Simulation summary

We ran PET-OMat-S (machine-learned potential) on Li2SSe2Sn in Imm2 and found that its modulus of rigidity (Hill average) is 13.34 GPa, its VRH-averaged elastic modulus E is 34.64 GPa, its νH is 0.298, its aggregate compressional wave velocity VP is 3.594 km s⁻¹, its isotropic aggregate VS is 1.928 km s⁻¹ and its elastic-constant Debye temperature TD is 219.6 K.
When CdHg2Se3 in Cmc21 is calculated with MACE-MPA-0+D3(BJ) (machine-learned potential), the modulus of rigidity (Hill average) is 10.31 GPa, the VRH-averaged elastic modulus E is 28.67 GPa, the maximum phonon frequency at Γ (simulation cell) is 173.4 cm-1, the νH is 0.391, the aggregate compressional wave velocity VP is 2.858 km s⁻¹ and the isotropic aggregate VS is 1.209 km s⁻¹.
We ran r2SCAN on ordered In0.25Ga0.5Al0.25As in I-4 and found that its modulus of rigidity (Hill average) is 41.54 GPa, its VRH-averaged elastic modulus E is 104.0 GPa, its c11 is 108.6 GPa, its c12 is 50.39 GPa and its c13 is 50.67 GPa.
When GaAl5Sb6 in C222 is calculated with PBEsol, the modulus of rigidity (Hill average) is 29.12 GPa, the VRH-averaged elastic modulus E is 73.95 GPa, the νH is 0.270, the HV (empirical estimate) is 4.397 GPa and the aggregate compressional wave velocity VP is 4.566 km s⁻¹.
When CuNb2S6 in P-1 is calculated with MACE-MPA-0 (machine-learned potential), the modulus of rigidity (Hill average) is 15.10 GPa, the VRH-averaged elastic modulus E is 39.42 GPa, the maximum phonon frequency at Γ (simulation cell) is 364.5 cm-1, the νH is 0.306, the aggregate compressional wave velocity VP is 3.822 km s⁻¹ and the isotropic aggregate VS is 2.022 km s⁻¹.
We ran SevenNet-l3i5 (machine-learned potential) on SrAuZnSi2 in I-4m2 and found that its modulus of rigidity (Hill average) is 22.91 GPa, its VRH-averaged elastic modulus E is 62.32 GPa, its c11 is 105.9 GPa, its c12 is 42.57 GPa, its c13 is 66.21 GPa and its c33 is 117.5 GPa.
When Mo6Ta2W in P-31m is calculated with PET-OMat-S (machine-learned potential), the modulus of rigidity (Hill average) is 101.7 GPa, the VRH-averaged elastic modulus E is 267.7 GPa, the c11 is 376.2 GPa, the c12 is 173.2 GPa, the c13 is 186.6 GPa and the c33 is 346.8 GPa.
We ran PBEsol on Na4GaI2Cl3 in Cm and found that its modulus of rigidity (Hill average) is 10.52 GPa, its VRH-averaged elastic modulus E is 27.05 GPa, its maximum phonon frequency at Γ (simulation cell) is 191.8 cm-1, its ΔE_mix vs. C2/m Na4GaI5 and C2/m Na4GaCl5 is 25.61 meV per atom, its νH is 0.285 and its aggregate compressional wave velocity VP is 3.296 km s⁻¹.
When SbScSr in I4/mmm is calculated with MACE-MPA-0 (machine-learned potential), the modulus of rigidity (Hill average) is 24.54 GPa, the VRH-averaged elastic modulus E is 61.75 GPa, the c11 is 63.45 GPa, the c12 is 29.30 GPa, the c13 is 28.92 GPa and the c33 is 84.40 GPa.
When CuLaO3 in Ama2 is calculated with SevenNet-l3i5 (machine-learned potential), the modulus of rigidity (Hill average) is 42.95 GPa, the VRH-averaged elastic modulus E is 114.2 GPa, the νH is 0.330, the aggregate compressional wave velocity VP is 5.368 km s⁻¹, the isotropic aggregate VS is 2.704 km s⁻¹ and the elastic-constant Debye temperature TD is 373.1 K.
We ran SevenNet-l3i5 (machine-learned potential) on Ir3Zn in P4/mmm and found that its modulus of rigidity (Hill average) is 66.36 GPa, its VRH-averaged elastic modulus E is 178.1 GPa, its c11 is 368.0 GPa, its c12 is 99.98 GPa, its c13 is 163.8 GPa and its c33 is 181.8 GPa.
When GaHf3 in Pm-3n is calculated with PET-OMAD-S (machine-learned potential), the modulus of rigidity (Hill average) is 45.28 GPa, the VRH-averaged elastic modulus E is 119.0 GPa, the c11 is 205.2 GPa, the c12 is 56.88 GPa, the c44 is 32.17 GPa and the νH is 0.314.
We ran GFN1-xTB (tight binding) on SnGe3Si8 in P3m1 and found that its modulus of rigidity (Hill average) is 35.01 GPa, its VRH-averaged elastic modulus E is 91.02 GPa, its c11 is 124.1 GPa, its c12 is 51.18 GPa, its c13 is 46.82 GPa and its c33 is 145.2 GPa.
When ordered InAs0.5Sb0.5 in P3m1 is calculated with PET-OMAD-S (machine-learned potential), the modulus of rigidity (Hill average) is 19.94 GPa, the VRH-averaged elastic modulus E is 52.14 GPa, the c11 is 71.30 GPa, the c12 is 34.51 GPa, the c13 is 26.82 GPa and the c33 is 87.65 GPa.
We ran PET-OMat-S (machine-learned potential) on ordered Hg0.8Zn0.2S0.4Se0.6 in Imm2 and found that its modulus of rigidity (Hill average) is 16.49 GPa, its VRH-averaged elastic modulus E is 44.17 GPa, its νH is 0.340, its aggregate compressional wave velocity VP is 3.109 km s⁻¹, its isotropic aggregate VS is 1.532 km s⁻¹ and its elastic-constant Debye temperature TD is 169.4 K.
When Al2CuPt in Cm is calculated with SevenNet-0 (machine-learned potential), the modulus of rigidity (Hill average) is 27.72 GPa, the VRH-averaged elastic modulus E is 77.89 GPa, the νH is 0.405, the aggregate compressional wave velocity VP is 4.375 km s⁻¹, the isotropic aggregate VS is 1.749 km s⁻¹ and the elastic-constant Debye temperature TD is 242.9 K.
When CdInPTe in R3m is calculated with r2SCAN, the modulus of rigidity (Hill average) is 22.02 GPa, the VRH-averaged elastic modulus E is 57.82 GPa, the c11 is 84.77 GPa, the c12 is 33.98 GPa and the c13 is 31.92 GPa.
We ran PET-OMat-S (machine-learned potential) on strontium trisulfide (SrS3) in P-421m and found that its modulus of rigidity (Hill average) is 20.18 GPa, its VRH-averaged elastic modulus E is 51.71 GPa, its c11 is 64.09 GPa, its c12 is 43.97 GPa, its c13 is 18.46 GPa and its c33 is 67.36 GPa.
When manganese disilicide (MnSi2) in P4/mmm is calculated with SevenNet-l3i5 (machine-learned potential), the modulus of rigidity (Hill average) is 32.81 GPa, the VRH-averaged elastic modulus E is 93.66 GPa, the c11 is 234.6 GPa, the c12 is 221.5 GPa, the c13 is 178.3 GPa and the c33 is 306.3 GPa.
We ran PBEsol on stannite Cu2HgSiTe4 in I-42m and found that its modulus of rigidity (Hill average) is 22.64 GPa, its VRH-averaged elastic modulus E is 59.88 GPa, its c11 is 76.00 GPa, its c12 is 46.17 GPa, its c13 is 47.18 GPa and its c33 is 72.41 GPa.
We ran MACE-MPA-0 (machine-learned potential) on BeHgMgTe3 in Imm2 and found that its modulus of rigidity (Hill average) is 16.31 GPa, its VRH-averaged elastic modulus E is 43.57 GPa, its νH is 0.336, its aggregate compressional wave velocity VP is 3.465 km s⁻¹, its isotropic aggregate VS is 1.722 km s⁻¹ and its elastic-constant Debye temperature TD is 183.1 K.
We ran PBEsol on LiScPb2O6 in R3 and found that its modulus of rigidity (Hill average) is 51.97 GPa, its VRH-averaged elastic modulus E is 133.6 GPa, its c11 is 186.9 GPa, its c12 is 83.35 GPa and its c13 is 62.27 GPa.
When Ir2NiZr in P4/mmm is calculated with PET-OMat-S (machine-learned potential), the modulus of rigidity (Hill average) is 121.2 GPa, the VRH-averaged elastic modulus E is 310.9 GPa, the c11 is 359.0 GPa, the c12 is 170.6 GPa, the c13 is 184.0 GPa and the c33 is 343.9 GPa.
We ran r2SCAN on OS3Si2 in C2 and found that its modulus of rigidity (Hill average) is 26.30 GPa, its VRH-averaged elastic modulus E is 62.21 GPa, its maximum phonon frequency at Γ (simulation cell) is 970.0 cm-1, its ΔE_mix vs. I-42d SiS2 and I-42d SiO2 is 72.55 meV per atom, its νH is 0.183 and its aggregate compressional wave velocity VP is 5.469 km s⁻¹.